DFT results

Crystal	Space group	System	Functional	Remark	Result
reaction of Sn(CH3)3(OH) with H2O to form Sn(CH3)2(OH)2 and CH4 in the gas phase	-	-	transition-state theory with Eckart tunneling on ωB97M-V//ωB97X-D3(BJ)	this method missed its lab check on rates	high-pressure-limit log₁₀(reaction efficiency per collision) at 100 °C -22.4; high-pressure-limit log₁₀(reaction efficiency per collision) at 200 °C -18.8; high-pressure-limit log₁₀(reaction efficiency per collision) at 300 °C -16.4; high-pressure-limit log₁₀(reaction efficiency per collision) at 400 °C -14.6
Tl-substituted GaAs (F-43m, 3.12% Tl occupancy on the Ga site, 6.9×10²⁰ cm⁻³)	-	neutral dopants on a regular lattice, r2SCAN cell of the dopant-free crystal, SOC off	LAK on r²SCAN geometries	not checked against measurements	ΔEV on doping (host-core aligned) 0.039 eV; VBM spectral weight 97 %; VBM weight on Tl 1.8 %; conduction-band shift ΔEc relative to the undoped crystal, aligned at the host cores -0.015 eV; spectral weight PKm(k) of the conduction band edge state 100 %; fraction of the conduction band edge state on thallium 2.6 %
the reaction Al(hfac)(CH3)2* → Al(CH3)2* + hfac* on Cu(111)	-	hfac: hexafluoroacetylacetonate	rev-vdW-DF2	this method puts whole depositions too far uphill	reaction energy E_rxn, non-interacting separate adsorbates 1.27 eV
intermediate that forms as HCl cleaves the In–N bond of an aqueous In(NH2)2(NH3)-NHIn(NH2)2(NH3) cluster representing InN	-	3 further explicit waters, etchant at 1 mol/L, its parts already together, a path on which the metal first binds the new group; at this point: with the bond whole and a new group other than water on the metal	B3LYP-D4/C-PCM	-	d(In–N) for the bond to the leaving group 2.232 Å
amorphous multicomponent oxide with In, Ga and Zn cations in a mole ratio of 10:1:1	-	O atom (neighbours In at 2.05 Å (which has 4 O), Zn at 2.08 Å (5 O), In at 2.20 Å (6 O), In at 2.26 Å (6 O); 1.77 Å from the defect) at an O vacancy (charge +2; the missing O was bonded to 4 In; nearest metals In at 2.0 Å, In at 2.2 Å, In at 2.3 Å, In at 2.3 Å and Ga at 3.4 Å)	HSE06 on r²SCAN geometries	such values missed their lab check; a learned potential made the glass	NQCC C_Q for ¹⁷O -2.58 MHz; η (EFG) 0.65
amorphous ternary oxide containing indium and zinc in a mole ratio of 5 to 1	-	O atom (bonded to 3 In; 3.21 Å from the defect) at an O vacancy with one H 4.1 Å away (charge +1; as H on metal; the missing O was bonded to 4 In; the metals nearest to the vacant site are In at 2.2 Å, In at 2.3 Å, In at 2.5 Å, In at 2.7 Å and Zn at 2.9 Å)	HSE06 on r²SCAN geometries	such values missed their lab check; a learned potential made the glass	NQCC C_Q for ¹⁷O 5.08 MHz
amorphous ternary oxide containing indium and gallium in a mole ratio of 3 to 1	-	In atom (bonded to 5 O and 1 H; to 6 O without the defect; 2.22 Å from the defect) at an O vacancy holding two H (charge +2; as one H on metal and a hydroxyl; the missing O was bonded to 4 In; nearest metals In at 2.2 Å, In at 2.2 Å, In at 2.2 Å, In at 2.7 Å and In at 3.8 Å)	LAK on r²SCAN geometries	such values missed their lab check, which had only other elements; a learned potential made the glass; the sign means little, as η is near 1	C_Q (e²qQ/h) of ¹¹⁵In 141 MHz
monoclinic hafnium oxide	P21/c	F_O-Mg_Hf complex, charge 0, spin 1/2, on the O site with 3 Hf at a mean 2.08 Å, about C1 symmetry, nucleus: O with 2 Hf at 2.00 to 2.01 Å and 1 Mg at 2.13 Å, 2.72 Å from the atom with the most spin	hybrid DFT (HSE06)	this charge is never the stable one	¹⁷O hyperfine coupling (Axx + Ayy + Azz)/3 -5.99 MHz; anisotropic ¹⁷O hyperfine coupling constant b (A∥ = a + 2b) -6.30 MHz; quadrupolar coupling constant χ of oxygen-17 1.10 MHz; quadrupole asymmetry parameter 0.41; integrated spin magnetization in the atom's Voronoi volume 0.035 electrons; s-orbital spin population in the atom's PAW sphere 0.001 electrons
hexagonal lanthanum oxide	P-3m1	Al_La-Y_La complex, charge 0, atom: O with 1 Al at 1.79 Å, 2 La at 2.49 to 2.51 Å and 1 Y at 2.60 Å, 1.8 Å from the defect	r²SCAN ΔSCF	such values missed their lab check	ΔEB(O 1s) relative to the same site in the perfect lattice 0.43 eV; O 1s XPS chemical shift vs. the mean of all oxygen sites in the defect-free crystal 0.56 eV; O 1s BE shift due to initial-state effects, relative to the same lattice site in the pristine bulk 0.07 eV; final-state relaxation contribution to the O 1s BE shift from the perfect-lattice value at the same site 0.36 eV
amorphous In-Zn oxide (In:Zn = 1:5)	-	O atom (bonded to 4 Zn; 2.76 Å from the defect) at interstitial H (charge -1; as H on metal; nearest metals Zn at 1.6 Å, Zn at 1.7 Å, Zn at 2.4 Å, Zn at 2.5 Å and In at 3.1 Å)	DFT (r2SCAN)	such values missed their lab check; a learned potential made the glass; usually not the lowest form at this charge; the sign means little, as η is near 1	NQCC C_Q for ¹⁷O -0.87 MHz; η (EFG) 0.96
Y on Ta's site in amorphous Ta4N	-	mean over sites	DFT (r2SCAN)	a learned potential made the glass	Bader partial charge of yttrium 1.30 e; Y Bader volume 13.9 Å³; magnetic moment on Y 0 μB; distance from Y to its nearest neighbor 2.29 Å
wurtzite gallium nitride	P63mc	Cd_Ga-Sc_Ga complex, charge 0, spin 1/2, about Cs symmetry, nucleus: Ga with 4 N at 1.89 to 1.96 Å, 3.92 Å from the atom with the most spin, mean of 2 alike	DD-PBE0 on HSE06 geometries	the isotropic part lacks core polarization	⁶⁹Ga isotropic hyperfine coupling -11.9 MHz; Ga-69 dipolar hyperfine constant A_dip (A∥ = A_iso + 2A_dip) -0.28 MHz
wurtzite AlN	P63mc	O on N's site next to Zn on Al's site, charge +1, spin 1/2, about Cs symmetry, nucleus: N with 4 Al at 1.89 Å, 2.95 Å from the atom with the most spin, mean of 2 alike	hybrid DFT (HSE06)	-	smallest-magnitude principal value of the ¹⁴N hyperfine tensor -0.56 MHz; ¹⁴N A-tensor eigenvalue of intermediate magnitude -0.59 MHz; largest-magnitude principal value of the ¹⁴N hyperfine tensor 6.88 MHz; core contribution to A_iso(¹⁴N) -2.39 MHz
Ir(111) with fcc-site O at one-quarter-monolayer coverage in a (2×2) arrangement	-	band of the bend of CH bonded to two C and Ru (the 5th highest in wavenumber of 6 such; 7 modes per cell) at the reacting site after the step Ru(EtCp)2 → C14H17Ru* + H* (Ru(EtCp)2 dissociates at a C-H bond of an ethyl's CH3), simulation cell of 1.0 nm²	DFT (PBEsol)	such values missed their lab check in r2SCAN+rVV10; the product may have lower forms	harmonic band position averaged over modes with intensities as weights 841 cm-1
elementary reaction TiCl4(ads) + SiI3(ads) → TiCl3(ads) + SiClI3(ads) on the Si/Ti-terminated (131) surface of C54-TiSi2 in the a < b < c setting	-	-	harmonic transition-state theory on rev-vdW-DF2	this method missed its lab check on barriers; the saddle has no imaginary mode on a rigid slab; close to its periodic image, so may depend on the cell's size; a much lower path may exist; a reactant or product has no intact minimum; further bonds break past the saddle	common logarithm of the rate constant of the forward reaction in s⁻¹ per site, at 200 °C and unit coverages -3.6; common logarithm of the rate constant of the forward reaction in s⁻¹ per site, at 300 °C and unit coverages -0.7; common logarithm of the rate constant of the forward reaction in s⁻¹ per site, at 400 °C and unit coverages 1.3
an N dangling bond (backed by two Si and one Ga) with O in place of the N near the interface of Si3N4 on the polar faces of Al0.25Ga0.75N	-	1.1 Å into the amorphous Si3N4 from interface 1, the metal face, (0001), of Al0.25Ga0.75N against Si3N4	hybrid DFT (HSE06)	one site in one model	spin-only total magnetic moment of the supercell, charge state 0 0.00 μB; O–Si bond length, the shortest bond of the O atom, in charge state 0 1.760 Å; intrinsic atomic orbital charge, O atom, q = 0 -0.82 e
Ga_Zr substitutional defect in amorphous ZrB2	-	mean across local environments, one per site	RPBE on r²SCAN geometries	not checked against measurements; a learned potential made the glass; some hops differ from the host atom's; only 2 sites gave a value; sites were chosen for an easy hop of the host's atom	vacancy-mechanism activation energy referenced to Zr self-diffusion, ΔEm − Eb with Eb positive for attraction -0.89 eV
molybdenum	Im-3m	Os_Mo	RPBE on r²SCAN geometries	not checked against measurements	heat of solution of Os from bulk osmium 0.52 eV
Ru2Al3	I4/mmm	Os2Al3-type structure, in shear on (001) along [010], other stresses relaxed	DFT (r2SCAN)	-	stiffness of the softest long-wavelength acoustic mode at a shear strain of 17.5% 29.0 GPa
titanium diboride	P6/mmm	F_i, lowest-energy site, F coordinated by 1 B and 3 Ti	DFT (r2SCAN)	-	shortest fluorine-boron distance 1.55 Å; shortest fluorine-titanium distance 1.96 Å; shortest distance from F to any B site of the undistorted host lattice 1.27 Å
alpha-cristobalite SiO2 (101) surface carrying 4.9 × 10¹⁴ single silanols/cm²	-	band of the O-H stretch of OH bonded to Si (one mode per cell) at the reacting site before the step O-SiMe3* + SiCl4 → O-SiCl3* + SiMe3Cl (earlier: SiMe3(NMe2) binds at O-H and loses NMe2 as HNMe2), simulation cell of 1.6 nm²	HSE06-D3(BJ)	-	average length of the stretching bonds 0.959 Å
diamond cubic silicon	Fd-3m	Pt_Si-Sn_Si complex, charge -1, spin 1/2, about C1 symmetry, nucleus: Si with 1 Pt at 2.31 Å and 3 Si at 2.32 to 2.38 Å, 2.31 Å from the atom with the most spin	r²SCAN on HSE06 geometries	sensitive to the k-mesh; rough, as it's sensitive to the k-mesh; the isotropic part lacks core polarization	isotropic part of the ²⁹Si hyperfine tensor -72.1 MHz; b(²⁹Si) (A∥ = a + 2b) -14.4 MHz
hydroxylated α-Al2O3(1-102), with 4.1 terminal OH and 4.1 bridging OH per nm², after adsorbing 6.6 HF per nm²	-	cell area 1.22 nm²	rev-vdW-DF2//r²SCAN+rVV10	a rebuilt layer, which a real surface needn't reach; the starting surface has a lower form	modification-induced vacuum level shift, measured against the potential deep inside the slab 0.17 eV
α-germanium	-	Y_Ge, at the measured lattice, charge 0, spin 1/2, about C3v symmetry, nucleus: Ge with 4 Ge at 2.43 to 2.61 Å and 1 Y at 2.92 Å, 5.68 Å from the atom with the most spin, mean of 3 alike	PBEsol on HSE06 geometries	this charge is never the stable one; probably depends on the cell's size; sensitive to the k-mesh	integrated spin magnetization in the atom's Voronoi volume 0.026 electrons
an O vacancy with added S near the interface of amorphous SiO2 on amorphous InGaZnO4	-	3.3 Å into the amorphous InGaZnO4 from interface 1	HISS	one site in one model; one charge is only metastable; the glass itself may hold the carrier; the passivant doesn't stay bonded at the defect; includes a wider rearrangement of the stack; an unsure charge correction; the same calculation in HSE06 missed its lab check	+6/+5 trap level above the valence band edge of amorphous InGaZnO4 4.30 eV
Pmc21 MgZnO2 doped with 1.3×10^21 cm^-3 Sb on Mg sites (6.25% substitution)	-	ordered alloy host, neutral dopants in a periodic supercell, lattice fixed at undoped r2SCAN values, Cs site, without spin-orbit coupling	LAK on r²SCAN geometries	not checked against measurements; another form is close in energy, and other methods may prefer it	doping shift ΔEv of the lowest-energy component of the split VB edge -0.123 eV; spectral weight (SW) of the lowest of the levels split from the top of the valence band 41 %; shift of the second-lowest VBM sublevel (doped − undoped) 0.078 eV; spectral weight (SW) of the second lowest of the levels split from the top of the valence band 43 %
amorphous ternary oxide containing gallium and zinc in a mole ratio of 2 to 1	-	O atom (bonded to 2 Ga and 1 Zn; 2.72 Å from the defect) at interstitial H (charge -1; as H on metal; nearest metals Ga at 1.5 Å, Ga at 2.5 Å, Ga at 2.8 Å, Ga at 3.0 Å and Ga at 3.1 Å)	DFT (r2SCAN)	such values missed their lab check; a learned potential made the glass; usually not the lowest form at this charge	NQCC C_Q for ¹⁷O 6.55 MHz; η (EFG) 0.46
ferroelectric Pca2_1 Hf0.5Zr0.5O2(001) film sandwiched between Rh(110) electrodes under short-circuit conditions	-	8 cation planes thick, ordered alloy, fcc Rh strained to fit the film, abrupt single-domain model, polarization counted from cubic fluorite, polarized from bottom to top, with one O moved from the film's outermost layer into the electrode at the bottom interface, one per 79 Å², neutral cell	PBEsol on r²SCAN+rVV10 geometries	the same calculation in r2SCAN+rVV10 missed its lab check; an electrode reconstructed; the defect may be spread over several sites	energy change on moving that oxygen atom into the electrode 3.02 eV
H in place of one Ta atom 4.2 Å below the Si-terminated TaSi2(10-12) surface	-	H sits at the side of the vacancy, whose formation is included	RPBE on rescaled rev-vdW-DF2 geometries	the same calculation in rev-vdW-DF2 missed its lab check on pure metals	E_sub(H_Ta), references ½ H2 gas and solid Ta 4.00 eV
decomposition of surface-bound RhH(PF3)4 to surface-bound Rh(PF3)4 and H on Rh(111) with 7.6 coadsorbed O atoms per nm²	-	A = 1.57 nm²	harmonic transition-state theory on r²SCAN+rVV10//rev-vdW-DF2	the same calculation in rev-vdW-DF2 missed its lab check on clean surfaces' barriers; an adsorbed state may be short-lived; it may split as it lands; the layer has a lower arrangement that the search missed; the search may have missed a lower arrangement of the layer; the slab's lower magnetic state isn't used; may be too fast, as any rise to the separated fragments isn't counted	log10 of the forward rate constant in s⁻¹ at 200 °C 4.8; log10 of the forward rate constant in s⁻¹ at 300 °C 6.0; log10 of the forward rate constant in s⁻¹ at 400 °C 6.9
reactant complex of the gas-phase oxidative addition Ir(hfac)(CO) + CH3OH → IrH(CH3O)(hfac)(CO)	-	singlet; hfac: hexafluoroacetylacetonate	ωB97M-V//ωB97X-D3(BJ)	not checked against measurements	ΔH(298 K) relative to separated reactants -152.2 kJ/mol
GaAlAs2 (P-4m2) with Si on 3.12% of the Ga sites (3.4×10²⁰ cm⁻³)	-	ordered alloy, periodic array of neutral dopants, at the undoped r2SCAN lattice, no spin-orbit coupling	TASK on r²SCAN geometries	not checked against measurements; the band is ill-defined at some k-points	band velocity at the Fermi surface normalized to the undoped band's (corrected for the dopant array's band folding) 0.98; unfolded spectral weight at the Fermi level 78 %; Si-projected weight of the band at EF 8.4 %; band weight on replaced host atom (undoped, at FS) 1.6 %